DFT results

DFT-PBE run on HfGeO4 (C2/c), vanadium substituting for Hf, 1 in 4 (remark: doubtful) finished: net magnetic moment of the simulation cell (spin only) = 1 μ_B